crystal	space group	system	functional	result
Mg2O4Pb	Fd-3m, No. 227	-	PBE	νH 0.318; speed of sound (longitudinal, polycrystalline) 5.624 km s⁻¹; S-wave velocity of the polycrystalline material 2.903 km s⁻¹; elastic Debye temperature θD 418.8 K
moissanite-6H (CSi)	-	neutral carbon vacancy (site 2 of 3), 48-site supercell	PBE	average outward breathing displacement of the defect's nearest neighbours 0.011 Å; greatest distance moved by any host atom 0.086 Å